Crystal & Space group & Method & Result \\
\hline
Mg3Pd2Sn2 & C2/m & r2SCAN & shortest Pd–Sn bond length 2.67 Å; shortest Mg–Pd bond length 2.72 Å \\
Cu7Ag & Cmmm & r2SCAN & shortest Cu–Cu distance 2.49 Å; shortest Cu–Ag bond length 2.59 Å \\
Na3LiTh2S6 & C2/m & r2SCAN & shortest Th–S bond length 2.78 Å; shortest Li–S bond length 2.86 Å; shortest Na–S bond length 2.89 Å \\
CaPuN2 & R-3m & r2SCAN & shortest Pu–N bond length 2.38 Å; shortest Ca–N bond length 2.58 Å \\
Ba3CaCo2O8 & P-3m1 & r²SCAN+U & shortest Co–O bond length 1.74 Å; shortest Ca–O bond length 2.27 Å; shortest Ba–O bond length 2.46 Å \\
Mg4WRh5 & P4/mmm & r2SCAN & shortest Mg–Rh bond length 2.63 Å; shortest W–Rh bond length 2.68 Å \\
C18H3BF12 & Aea2 & r²SCAN+rVV10 & shortest C–H bond length 1.08 Å; shortest C–F bond length 1.34 Å; shortest C–C distance 1.38 Å; shortest C–B bond length 1.56 Å \\
CrMn2C & P21/m & r2SCAN & shortest Cr–C bond length 2.03 Å; shortest Mn–C bond length 2.06 Å \\
Bi11Sb & Cm & r²SCAN+rVV10 & shortest Bi–Sb bond length 2.99 Å; shortest Bi–Bi distance 3.06 Å \\
Na2SnGeO5 & P4/nmm & r2SCAN & shortest Ge–O bond length 1.75 Å; shortest Sn–O bond length 1.93 Å; shortest Na–O bond length 2.33 Å \\
Ba4GaBi & C2/c & r2SCAN & shortest Ba–Ga bond length 3.46 Å; shortest Ba–Bi bond length 3.68 Å \\
NiPdTe6 & R-3 & r²SCAN+rVV10 & shortest Ni–Te bond length 2.58 Å; shortest Pd–Te bond length 2.71 Å \\
Y6Ag5Au & Cmmm & r2SCAN & shortest Y–Ag bond length 3.09 Å; shortest Y–Au bond length 3.11 Å \\
Ni2CrV3(PO4)6 & P1 & r²SCAN+U & shortest P–O bond length 1.50 Å; shortest V–O bond length 1.85 Å; shortest Cr–O bond length 1.92 Å; shortest Ni–O bond length 2.10 Å \\
Na2MgZrTe4 & P2/m & r²SCAN+rVV10 & shortest Zr–Te bond length 2.92 Å; shortest Mg–Te bond length 2.94 Å; shortest Na–Te bond length 3.14 Å \\
FrZnH3 & P21/c & r2SCAN & shortest Zn–H bond length 1.60 Å; shortest Fr–H bond length 3.18 Å \\
HoFe2B2 & I4/mmm & r2SCAN & shortest Fe–B bond length 2.12 Å; shortest Ho–B bond length 2.72 Å \\
La6Ir3Se & P21/m & r2SCAN & shortest La–Ir bond length 2.77 Å; shortest La–Se bond length 3.19 Å \\
Y2Co15Cu2 & R-3m & r2SCAN & shortest Co–Co distance 2.36 Å; shortest Cu–Cu distance 2.37 Å; shortest Y–Cu bond length 2.90 Å \\
Hf4ZrIn & C2/m & r2SCAN & shortest Hf–Hf distance 3.03 Å; shortest Hf–In bond length 3.12 Å; shortest Hf–Zr bond length 3.13 Å \\
SrZrPt & P4/nmm & r2SCAN & shortest Zr–Pt bond length 2.70 Å; shortest Sr–Pt bond length 3.33 Å \\
C12H9Cl2NO4 & P-1 & r²SCAN+rVV10 & shortest C–Cl bond length 1.72 Å \\
Cs2CaCoCl6 & Fm-3m & r²SCAN+U+rVV10 & shortest Co–Cl bond length 2.46 Å; shortest Ca–Cl bond length 2.70 Å; shortest Cs–Cl bond length 3.65 Å \\
MgCuAu4Al2 & R-3m & r2SCAN & shortest Au–Al bond length 2.68 Å; shortest Cu–Au bond length 2.69 Å; shortest Mg–Au bond length 2.76 Å \\